HSE12s predicts that a (0001)-oriented surface of MoV₄ (R3̄m) (17.4 Å thick layer) has a work function φ of 3.90 eV. PBEsol gives a (10-10) film of ZnMo₂ (parent-cubic {211} orientation, thickness of about 12 Å, with replacement of the outermost molybdenum by niobium) a work function φ of 3.64 eV. optB88-vdW gives a (100)-oriented surface of PtZr₂Ge₂ (P4/mbm) (13.1 Å thick layer) a work function φ of 3.70 eV. vdW-DF3-opt1 predicts that a (110)-oriented surface of CuZr₄Sc (P4/mmm) (8.9 Å thick layer) has a work function φ of 3.79 eV. HSEsol gives a (100)-oriented surface of VGeSb (P4/nmm) (5.4 Å thick layer) (remark: doubtful) a work function φ of 4.41 eV. r2SCAN predicts that a (100) film of CrMoW (~9 Å thick, indexed on the ordered crystal's axes, outermost Cr replaced by V) has a work function φ of 4.04 eV. vdW-DF-C09 predicts that a (110)-oriented surface of Al₅Cu₄Rh (P4/m) (18.6 Å thick layer) has a work function φ of 4.08 eV. HSE06 predicts that a (110) film of AuPd₂Ca₃ (t ≈ 7 Å, outermost Au atoms replaced with Ag) has a work function φ of 3.12 eV. HISS gives a (110)-oriented surface of MoLuRa₂O₆ (Fm3̄m) (5.9 Å thick layer) a work function φ of 3.17 eV. BEEF-vdW predicts that a (10-10) film of Ir₃Mg₂Sb (~8 Å thick, indexed on the ordered crystal's axes, outermost Mg replaced by In) has a work function φ of 4.68 eV. HSE06 gives a (112̄0)-oriented surface of InZn₂Ba₄ (R3̄m) (8.6 Å thick layer) a work function φ of 2.49 eV. HSE06 gives the (110) surface of V5RhPt4 (P4/mmm) (7.6 Å film) a work function φ of 4.76 eV. PBEsol predicts that a (100) film of V₅TaC₄ (~12 Å thick, indexed on the ordered crystal's axes, outermost V replaced by Nb) has a work function φ of 4.22 eV. LDA gives a (010)-oriented surface of BiGa₂In₆ (C2/m) (4.7 Å thick layer) a work function φ of 4.10 eV. HISS gives the (11-20) surface of La2Pt3NiIn2 (P3m1) (9.1 Å film) a work function φ of 3.57 eV. EV93 gives a (100)-oriented surface of CuRh₃ (I4/mmm) (9.3 Å thick layer) a work function φ of 4.36 eV. PBEsol predicts that a (101)-oriented surface of Mn₄MoV₅ (P4/mmm) (5.6 Å thick layer) has a work function φ of 4.09 eV. HSE06 gives a (010)-oriented surface of Y₃C (Immm) (5.0 Å thick layer) a work function φ of 2.59 eV. PBEsol predicts that a (100)-oriented surface of RhRuBaP₂ (I4̄m2) (5.9 Å thick layer) has a work function φ of 3.98 eV. HSE06 gives a (100)-oriented surface of Cu₃Ag₄ (I4mm) (5.6 Å thick layer) (remark: doubtful: the cells may differ in a second way, such as a distortion that only some of them made, so their differences needn't come from the stated change) a work function φ of 4.32 eV. r2SCAN+SOC gives a (110)-oriented surface of Au₄PtSc₅ (P4/mmm) (4.7 Å thick layer) a work function φ of 3.70 eV. HSE06 predicts that a (010) film of Nb3MoRu2 (about 13 Å thick ({110} on the underlying cubic axes), with Ni for the outermost Ru) has a work function φ of 3.91 eV. r2SCAN gives a (001) film of Mo₂Ta₅ (≈14-Å-thick layer, film plane {310} in the underlying cubic frame) a work function φ of 3.74 eV. LDA gives a (010)-oriented surface of GaCuV₂ (P2₁/m) (9.4 Å thick layer) a work function φ of 4.24 eV.